| compound | space group | system | functional | remark | result |
|---|---|---|---|---|---|
| Hf5NbPd2 | I4/mmm | - | SevenNet-l3i5 (machine-learned potential) | - | bulk modulus 137 GPa |
| YAlN2 | P3m1 | -0.5% biaxial strain in the (10-10) plane | HSE06+BSE | - | RI at 589 nm (incl. excitons) 2.577 |
| ordered Mg0.4Cd0.2Zn0.4Se | R3m | (0001) biaxial strain, ε = +1% | r2SCAN | without LO-TO splitting | top zone-centre optical mode 319 1/cm |
| ScZn3InO6 | R3m | under an applied pressure of 2 GPa | LDA | - | volume per atom 12 Å^3/atom |